With AM05, we obtain for CaMnSSe (Cm) (uniaxial ε_[100] = +1.6%, ε⊥ = 0) a magnetic moment per atom of 0.00 μ_B/atom.